Q: What does ωB97M-V//ωB97X-D3(BJ) give for the gas-phase ion-pair formation e⁻ + Zn(allyl)Cl → Zn(allyl)⁺ + Cl⁻ + e⁻ (remark: not checked against measurements)?
A: The thermochemical reaction threshold ΔE(0 K) is 8.00 eV.

Q: What does r2SCAN-D4//ωB97X-D3(BJ) give for the reaction FeI(CO)3(g) + e⁻ → Fe(CO)3⁺(g) + I⁻(g) + e⁻ (remark: not checked against measurements; a ground state's spin is unsure)?
A: The thermochemical reaction threshold ΔE(0 K) is 7.27 eV.

Q: What does B2GP-PLYP-D3(BJ)//ωB97X-D3(BJ) give for the gas-phase dissociative ionization e⁻ + NiH(dmap) → NiH⁺ + dmap + 2 e⁻ (dmap: 1-dimethylamino-2-propoxo) (remark: not checked against measurements)?
A: The thermochemical reaction threshold ΔE(0 K) is 12.37 eV.

Task: estimate the r2SCAN-D4//ωB97X-D3(BJ) result for the gas-phase DEA reaction IrO2 + e⁻ → IrO + O⁻ (remark: not checked against measurements; includes a large, rough spin-orbit shift; a ground state's spin is unsure).
Answer: thermochemical reaction threshold ΔE(0 K) 4.29 eV

Task: estimate the r2SCAN-D4//ωB97X-D3(BJ) result for the gas-phase dissociative electron attachment e⁻ + SiMe3(OAc) → SiMe3⁻ + OAc (remark: not checked against measurements).
Answer: thermochemical reaction threshold ΔE(0 K) 4.11 eV

Task: estimate the ωB97M-V//ωB97X-D3(BJ) result for the gas-phase dissociative ionization e⁻ + Hf(NCO)4 → Hf(NCO)3 + NCO⁺ + 2 e⁻ (remark: not checked against measurements).
Answer: thermochemical reaction threshold ΔE(0 K) 17.20 eV

Task: estimate the r2SCAN-D4//ωB97X-D3(BJ) result for the gas-phase dissociative ionization e⁻ + PhPO3H2 → C6H6O2P (SMILES O=[P](O)c1ccccc1) + OH⁺ + 2 e⁻ (parent molecule: phenylphosphonic acid) (remark: not checked against measurements).
Answer: thermochemical reaction threshold ΔE(0 K) 17.77 eV

Task: estimate the B2GP-PLYP-D3(BJ)//ωB97X-D3(BJ) result for dissociative electron capture by gaseous Y(OH)3 to form the Y(OH)2⁻ anion and neutral OH (remark: not checked against measurements).
Answer: thermochemical reaction threshold ΔE(0 K) 4.53 eV